Task: estimate the r2SCAN+D4 result for Mg2Zn2TeS3 (space group Cm) (remark: doubtful).
Answer: hole mass (harmonic mean over directions) 0.477 m_e

Task: estimate the rMS-RPBEl result for TaSbO5 (space group P4/nmm) (remark: doubtful).
Answer: hole mass (harmonic mean over directions) 2.288 m_e

Q: What does optB86b-vdW give for Li2MgHgF6 (space group R3) (remark: doubtful)?
A: The hole mass (harmonic mean over directions) is 3.590 m_e.

Q: What does DFT-PBEsol give for Hg1 Mg1 S2 Se1 Zn1 (space group Pm, no. 6)?
A: The hole mass (harmonic mean over directions) is 0.201 m_e, the highest zone-centre vibration of the computed cell is 337.3 cm⁻¹ and the energy of mixing from HgZn2S2Se and HgMg2S2Se in the R3m structure is 5.524 meV/atom.

Q: What does mBEEF give for Cd1 Se7 Y4 (space group Cm, no. 8)?
A: The hole mass (harmonic mean over directions) is 0.579 m_e.

Task: estimate the DFT-PBEsol result for K2Mg2SbP (space group P4mm) (1 + 1 superlattice) (remark: doubtful).
Answer: hole mass (harmonic mean over directions) 0.555 m_e

Task: estimate the TASK result for Ag1 Al1 S4 Sn1 (space group I-4, no. 82).
Answer: hole mass (harmonic mean over directions) 2.045 m_e

Task: estimate the DFT-PBEsol result for Cd2Be5Te7 (space group R3m).
Answer: hole mass (harmonic mean over directions) 0.370 m_e

Q: What does r2SCAN+rVV10 give for Cd1 S2 Sn1 (space group P63mc, no. 186)?
A: The hole mass (harmonic mean over directions) is 0.901 m_e.

Q: What does DFT-r2SCAN give for Ag2 S4 Ti1 Zn1 (space group I-4, no. 82)?
A: The hole mass (harmonic mean over directions) is 1.068 m_e.

Q: What does r2SCAN+D3(BJ) give for Li1 Na2 O3 (space group Cm, no. 8) (remark: doubtful)?
A: The hole mass (harmonic mean over directions) is 7.518 m_e.

Q: What does DFT-HSE06 give for Br3 Cl1 O1 Rb1 V1 (space group P1, no. 1) (remark: doubtful)?
A: The hole mass (harmonic mean over directions) is 2.278 m_e.

Q: What does DFT-r2SCAN give for F1 H2 Mg1 Rb1 (space group P4/mmm, no. 123)?
A: The hole mass (harmonic mean over directions) is 0.687 m_e.

Task: estimate the mBJ result for I3 In2 Na1 (space group Immm, no. 71).
Answer: hole mass (harmonic mean over directions) 0.496 m_e

Q: What does rVV10 give for Sc2GeSb2Te7 (space group P-3m1)?
A: The hole mass (harmonic mean over directions) is 0.592 m_e, the shear modulus (Hill average) is 17.89 GPa, the Young's modulus (Hill average) is 45.38 GPa, the elastic constant C11 is 68.47 GPa and the elastic constant C12 is 19.78 GPa.

Q: What does PBEsol+D3 give for Ba1 Ga1 O1 P1 (space group P3m1, no. 156)?
A: The hole mass (harmonic mean over directions) is 0.239 m_e.

Q: What does DFT-PBEsol give for Al1 Mg2 O6 Ta1 (space group Fm-3m, no. 225) (remark: doubtful)?
A: The hole mass (harmonic mean over directions) is 1.399 m_e.

Task: estimate the DFT-r2SCAN result for Ag1 Cu1 Se3 Si1 (space group P21, no. 4).
Answer: hole mass (harmonic mean over directions) 0.824 m_e, highest zone-centre vibration of the computed cell 436.4 cm⁻¹ and energy of mixing from Cu2SiSe3 and Ag2SiSe3 in the Cmc21 structure 2.964 meV/atom

Q: What does r2SCAN+D3(BJ)-ATM give for Cd1 O5 Si1 Sn1 (space group C2/c, no. 15) (remark: doubtful)?
A: The hole mass (harmonic mean over directions) is 3.490 m_e.

Q: What does DFT-r2SCAN give for Cs1 Pb1 Rb1 S4 Th1 (space group P2/m, no. 10)?
A: The hole mass (harmonic mean over directions) is 0.687 m_e, the highest zone-centre vibration of the computed cell is 288.6 cm⁻¹ and the energy of mixing from Rb2ThPbS4 and Cs2ThPbS4 in the P2/m structure is -5.353 meV/atom.

Q: What does DFT-PBEsol give for Ca1 Ge1 O7 Si1 Zr1 (space group P1, no. 1) (remark: doubtful)?
A: The hole mass (harmonic mean over directions) is 3.106 m_e.

Q: What does r2SCAN+SOC give for BaSrSnS4 (space group Ama2)?
A: The hole mass (harmonic mean over directions) is 0.771 m_e and the energy of mixing from Sr2SnS4 and Ba2SnS4 in the Ama2 structure is -2.835 meV/atom.

Task: estimate the rVV10 result for ordered BBr0.5I2.5 (space group Pm, no. 6) (remark: doubtful).
Answer: hole mass (harmonic mean over directions) 1.405 m_e

Task: estimate the WC result for Bi1 La1 Rb2 Se4 (space group P2/m, no. 10).
Answer: hole mass (harmonic mean over directions) 0.604 m_e